| formula | space group | functional | remark | ΔH_mix relative to Sr3SeTe2 (P-3m1) and Sr3SeS2 (P-3m1) [meV/atom] |
|---|---|---|---|---|
| Sr3SeTeS | No. 12 | LDA | doubtful: it includes the strain energy of another functional's geometry | 38.31 |